When triclinic Lu16W7ReO47N (space group P1) is calculated with r2SCANh, the density is 9.77 g/cm3 and the formation energy with respect to competing phases is 31 meV/atom.
When orthorhombic AcRu2Ge2 (space group Fddd) is calculated with r2SCAN, the density is 9.19 g/cm3, the formation energy with respect to competing phases is 34 meV/atom, the E_coh per atom is 5.44 eV/atom and the density of states at the Fermi level is 0.48 per eV per atom.
When a (11-22)-oriented hexagonal Lu2Co3Ga surface (space group P63/mmc) is calculated with r2SCAN, the work function is 3.68 eV.
We ran PBEsol on tetragonal Y4SbTe4 (space group I4/m) and found that its formation enthalpy is -1.33 eV/atom.
When a (110)-oriented cubic LiScNiGe surface (space group F-43m) (treated as non-magnetic) is calculated with r2SCAN+rVV10 (remark: may be polar), the γ_surf is 1.58 J m⁻².
When a (001)-oriented orthorhombic Fe(NO3)2 surface (space group Pbca) is calculated with r2SCAN+U+rVV10, the γ_surf is 0.36 J m⁻².
We ran r2SCAN+rVV10 on the (20-1) surface of CaY3Sb4S12 (space group Pm) and found that its γ_surf is 0.55 J m⁻².
When orthorhombic B4As3P (space group Pmn21) is calculated with HSE06, the calculated smallest direct band-gap energy E_g,dir is 1.78 eV and the calculated electronic band gap E_g with SOC included is 1.63 eV.